DFT results

Within PET-OMATPES, in a cluster expansion on structures that the potential relaxed and DFT didn't, Ni$_3$Cu (space group #166) (pair: Cu Ni) is found to have an antisite concentration at 1000 K from a cluster expansion fitted to a machine-learned potential of 75 % and a chemical ordering energy from a cluster expansion fitted to a machine-learning potential of 10 meV atom⁻¹.